{"formula": "rhombohedral PtSe", "sg": "#160", "case": "(0001) biaxial strain, ε = +3%", "xc": "HSE", "volume per atom [Å^3/atom]": 19}